First-principles data

compound & space group & case & functional & result \\
\hline
monoclinic Mo$_4$Se$_3$Te$_5$ & Pm, #6 & - & HSE & computed widest gap near the Fermi level 0.986 eV; computed gap between filled and empty levels 0.986 eV \\
Al8N7P & Cm & - & GGA-PBEsol & computed widest gap near the Fermi level 0.362 eV; computed gap between filled and empty levels 0.362 eV \\
triclinic Y$_4$HfZrO$_{10}$ & P$\bar{1}$, #2 & F$_{O}$ center (site 4 of 5), 1 in 20 & HISS & computed widest gap near the Fermi level 4.765 eV; computed gap between filled and empty levels 1.824 eV; net spin moment of the cell 1 μB; largest spin moment on one atom 0.212 μB \\
Mg3Ga2GeO8 & Cm & - & r2SCAN+D3(BJ)-ATM & computed widest gap near the Fermi level 2.954 eV; computed gap between filled and empty levels 2.954 eV \\